Calculated properties

Compound & Space group & System & Theory & Remark & Result \\
\hline
O & P4₁2₁2, No. 92 & at 2 GPa & SCAN+rVV10 & - & volume 14 Å³ per atom \\
Sn3GeSe4 & R3m & +1% uniaxial strain along [0001], other dimensions held & LDA & - & energy relative to the unstrained cell 0.482 meV/atom; uniaxial stress, positive in tension 0.589 GPa \\
Mn2SeTe & Cm & - & PBEsol & - & bulk modulus 40 GPa \\
GaIn₆P₂Sb₅ & R3m, No. 160 & - & r2SCAN & - & formation energy -0.2 eV per atom \\
NaSe & Cmce & - & LDA & doubtful: it relaxed to a cell whose proportions differ from the given one's by over 8% & mean electron effective mass 0.31 electron masses \\
AgAuCuSn₂ & P3m1, No. 156 & - & LDA & - & density of states within about 0.2 eV of the Fermi level 0.419 states/eV per atom \\
Ba₂O₉SrTi₃ & Pm, No. 6 & - & rigid-ion Morse (force field) & doubtful & volume 13 Å³ per atom \\
MoS2 & P-6m2 & +3% biaxial strain in the (0001) plane & HSE06+D3 & - & strain normal to the (0001) plane -0.960 % \\